Within r²SCAN, Ga4Pd8Sr (I4/mmm, tetragonal) is found to have a cell volume per atom of 16.1 Å³/atom.

Cr5InSe8 (F-43m, cubic) was studied in r2SCAN+SOC, where its μ₀M_spin equals 0.64 T.